Computed values

formula	space group	case	theory	remark	result
clean Rh(111)	-	ordered monolayer of the alcohol C12H26O (R-OH → RO* + ½ H2, R = dodecyl), coverage 4.02 molecules nm⁻², 1 per surface cell	BEEF-vdW on rev-vdW-DF2 geometries	this kind of calculation missed its lab check; such changes were mostly too negative	change in work function on coating -1.26 eV
perovskite-type BaZrO3 with 1 Mg on the Zr sublattice and 1 vacancy on the O sublattice per 8 formula units	-	most stable configuration found, fully relaxed cell, monoclinic Cm, pseudocubic a ≤ b ≤ c, monodomain, constant strain, T = 0 K	LDA	the same calculation in r2SCAN+rVV10 missed its lab check; functionals disagree on whether it's polar; the cell is polar, so this may be a frozen ferroelectric's response	lowest principal static permittivity 34.3; middle principal static permittivity 40.1; highest principal static permittivity 46.0
homogeneous gas-phase silylation step SnCl2 + SiH2Cl2 → Sn(SiHCl2)Cl + HCl	-	-	ωB97M-V//ωB97X-D3(BJ)	-	Eckart tunneling factor at the highest transition state (100 °C) 1.6; Eckart tunneling factor at the highest transition state (200 °C) 1.3; Eckart tunneling factor at the highest transition state (300 °C) 1.2; Eckart tunneling factor at the highest transition state (400 °C) 1.2
N replacing O near the interface of SiO2 on the polar Al0.25Ga0.75N surfaces	-	2.2 Å inside a-SiO2, from interface 1, the metal face (0001) of Al0.25Ga0.75N against SiO2, at a 2-fold Si-coordinated site	TASK	one site in one model; one charge is only metastable; includes a wider rearrangement of the stack; the same calculation in HSE06 missed its lab check	transition level above valence band of Al0.25Ga0.75N (-1/-2) 4.56 eV
bare Si(111), with adatoms and rest atoms (2×2)	-	recoil ejection of Si from the surface, kick along the outward normal to the Si atom, which has 4 Si-Si bonds to the surface and is outermost, 1.54 nm² cell at 0 K, one trajectory after a recoil of 6.834 eV	r2SCAN molecular dynamics	-	greatest force pulling the Si back 3.46 eV/Å; rise of the Si at the greatest force 0.98 Å; angle of its flight from the normal (as the Si comes clear) 7 degrees; kinetic energy of its lateral motion (as the Si comes clear) 0.01 eV; kinetic energy of the slab (as the Si comes clear) 0.75 eV; largest displacement in the slab (as the Si comes clear) 0.93 Å
Al3Sc	#221	L12 phase, under P = 8 GPa, shear on the (111) plane in the [11-2] direction, remaining stress components relaxed, shear stress and strain referred to the hydrostatically compressed state	RPBE	not checked against measurements	ideal shear strength (first peak of the true stress) 7.80 GPa; engineering shear strain at the peak stress 19.6 %
CoSi2	Fm-3m	(211) surface, fluorite-type structure, 16.3 Å slab, relaxed in the 1×1 cell, cut between atomic planes 1.08 Å apart, with Co and Si outermost on both sides, for the outermost Si atom	r2SCAN	-	outward displacement from the bulk site -0.22 Å; lateral displacement from the bulk site 1.90 Å; Bader charge 0.22 e; shortest Si-Si distance 2.306 Å
Ti diffusion in bulk Ir	-	-	PBEsol	the same calculation in r2SCAN missed its lab check	migration barrier of the pair of substitutional Ti and a vacancy on Ir sites 2.97 eV